Computed values

When trigonal In2AlN3 (No. 156) (ε_biax = +2% in the (0001) plane, all other strains zero) is calculated with PBEsol+D3, the mh* (harmonic average over directions) is 0.219 m0, the strain energy per atom is 10.79 meV atom⁻¹ and the average in-plane stress (tensile positive) is 5.916 GPa.
When rock-salt SrSe (No. 225) ((001)-plane biaxial strain: +3%) is calculated with WC, the mh* (harmonic average over directions) is 0.414 m0.